MS-B86bl gives orthorhombic PbFe2HfO6 in No. 31 (remark: not the ground state) a net magnetic moment μ of 1.00 μB per atom. HSE06 hybrid DFT predicts that the (100) surface of monoclinic ordered Mn2Ga0.5Al2.5 in No. 12 (t_film = 11.8 Å) has a net magnetic moment μ of 1.43 μB per atom. HSEsol gives the (110) surface of tetragonal Pt2Ni3 in No. 139 (t_film = 5.7 Å) (remark: doubtful: the cells may be in different spin or electronic states, so their differences needn't come from the stated change) a net magnetic moment μ of 0.77 μB per atom. r2SCAN meta-GGA gives the (100) surface of tetragonal NpRu2Si2 in No. 139 (t_film = 8.2 Å) a net magnetic moment μ of 0.78 μB per atom. DFT-LDA predicts that a (0001)-oriented film of Mn2Ga2Si (thickness: approx. 10 Å, indexing: ordered cell) has a net magnetic moment μ of 0.81 μB per atom. DFT-LDA gives tetragonal CoPtNi2Al4 in No. 99 a net magnetic moment μ of 0.04 μB per atom. GGA-PBEsol gives the (010) surface of orthorhombic Cr2Fe in No. 69 (t_film = 9.7 Å) a net magnetic moment μ of 0.58 μB per atom. GGA-PBEsol predicts that the (100) surface of tetragonal Fe2Al in No. 139 (t_film = 5.7 Å) has a net magnetic moment μ of 1.54 μB per atom. GGA-PBEsol gives the (010) surface of orthorhombic Rh2CoCu2Al5 in No. 38 (t_film = 6.3 Å) a net magnetic moment μ of 0.00 μB per atom. DFT-LDA gives a freestanding sheet of trigonal Mn2NiO8 in No. 147 (2-layer) a net magnetic moment μ of 0.18 μB per atom. r²SCAN+D3(BJ) predicts that a freestanding sheet of monoclinic NbMoS3Se in No. 8 (2-layer) has a net magnetic moment μ of 0.03 μB per atom. PBEsol+SOC predicts that FePt3Ni4 in Immm has a net magnetic moment μ of 0.85 μB per atom.